First-principles data

InGaZnO4 in a low-density amorphous state at 4.75 g/cm³, O atom (bonded to 1 Ga and 3 Zn; 3.41 Å from the defect) at interstitial H (charge -1; as H on metal; nearest metals In at 1.7 Å, Zn at 2.8 Å, Ga at 3.6 Å and Ga at 3.8 Å) by r²SCAN (remark: not checked against measurements; a learned potential made the glass; usually not the lowest form at this charge; without the cell's charged background, about 0.2 eV higher per unit of positive charge; with the core hole its sign may differ) → initial-state O 1s core-level binding energy shift relative to the O average in the defect-free film -0.14 eV, initial-state contribution to the O 1s binding energy shift, referenced to the same atom with no defect present -0.06 eV